First-principles data

## hexagonal SrPd2In intermetallic (space group P63/mmc)
SevenNet-l3i5 (machine-learned potential) results
formation enthalpy: -0.65 eV/atom